First-principles data

theta-Al2O3, biaxial ε∥ = +1%, (001) plane / GGA-PBEsol / softest optical mode frequency at q = 0 (negative if unstable): 186.5 cm^-1 / orientationally averaged electronic relative permittivity εr,∞: 3.210 / orientationally averaged refractive index in the long-wavelength limit: 1.792; vs expt.: unstrained Al2O3 (phase not stated): electronic permittivity = 3.1 (from n squared), refractive index = 1.76 (mean index)
BiNbO6Pb2 (P4/mmm, #123) / MACE-MPA-0 (machine-learned potential) / formation energy from the elements: -1.6 eV/atom
LaRu2Si2N (I4/mmm) / HSE / atomic volume: 16 Å3/atom
B2GeMgN4 (I-42m, #121), +2.4% [100] uniaxial strain, lateral dimensions fixed / GGA-PBEsol / softest optical mode frequency at q = 0 (negative if unstable): 306.3 cm^-1 / orientationally averaged electronic relative permittivity εr,∞: 5.454 / orientationally averaged refractive index in the long-wavelength limit: 2.335